First-principles data

aluminum nitride (AlN) (No. 186), periodically ordered alloy containing 1 Te_N per 8 N lattice sites, wurtzite structure, neutral Al8N7Te cell of symmetry P3m1, in tension along [0001], other stresses relaxed by r2SCAN meta-GGA => d(Al–N) of the most stretched bond at tensile strain ε = 0% 1.993 angstrom, d(Al–N) of the most stretched bond at tensile strain ε = 1% 2.012 angstrom, d(Al–N) of the most stretched bond at tensile strain ε = 2.5% 2.043 angstrom, d(Al–N) of the most stretched bond at tensile strain ε = 5% 2.118 angstrom, d(Al–N) of the most stretched bond at tensile strain ε = 6.2% 2.174 angstrom, d(Al–N) of the most stretched bond at tensile strain ε = 7.5% 2.232 angstrom